DFT results

[PET-OMAD-S (machine-learned potential)] rhombohedral zinc germanium dinitride (space group R3m): formation energy per atom = -0.16 eV/atom
[DFT-LDA] rock-salt YSe (space group Fm-3m): electronic density of states near the Fermi level (within about 0.2 eV) = 0.469 states/eV per atom, mean carrier speed at the Fermi energy = 8.907 10⁵ m/s, modulus of rigidity (Hill average) = 39.00 GPa, E_VRH = 102.8 GPa, C11 = 239.0 GPa, C12 = 21.44 GPa